orthorhombic iridium monosilicide (IrSi) (No. 62), iodine diffusing interstitially, resting state: I_Si + kicked-out Si
functional: RPBE on rescaled r2SCAN geometries
remark: not checked against measurements; the lowest interstitial has a host atom off its site, which may take a high barrier to reach; the small cell strains the interstitial, raising its energy; the small cell strains the saddle, raising its energy; a lower path may have been missed; reaching this path from the most stable site may cost more
migration barrier for 3D diffusion without ZPE correction: 2.68 eV
migration energy Em for three-dimensional diffusion including r2SCAN ZPE: 2.67 eV